DFT results

When dissociative electron capture by gaseous CF₃CHO to give CF₂CHO⁻ and atomic fluorine (parent molecule: trifluoroacetaldehyde) is calculated with PBE0-D3(BJ)//ωB97X-D3(BJ) (remark: not checked against measurements), the thermodynamic threshold (T = 0 K) is 3.03 eV.